Ge (Fd-3m, no. 227), ordered alloy formed by replacing 1 out of every 16 Ge atoms with P, R3m Ge<sub>15</sub>P cell, zero net charge, [111] tensile loading, transverse and shear stresses relaxed; HSE06 on r2SCAN geometries (remark: not checked against measurements; a rough estimate, from a coarse k-mesh; earlier instabilities weren't tested); ideal tensile strength (estimated at r2SCAN's peak strain): 12.8 GPa
W (Im-3m, no. 229), ordered alloy formed by replacing 1 out of every 16 W atoms with Y, charge-neutral W<sub>15</sub>Y cell with Pm-3m symmetry, uniaxial tensile loading along [100], all other stress components relaxed to zero; DFT-PBEsol (remark: not checked against measurements; earlier instabilities weren't tested); ideal tensile strength (first peak of the true stress): 26.5 GPa; engineering tensile strain at the peak stress: 15 %; change in the ideal tensile strength from the pure host's: -11.3 %
perfect-lattice fcc Cu, tensile strain along the normal of (55-1), 0 K, laterally clamped with no shear, minimum cell that admits no slip; RPBE (remark: not checked against measurements); ideal tensile strength (the highest normal stress): 16.6 GPa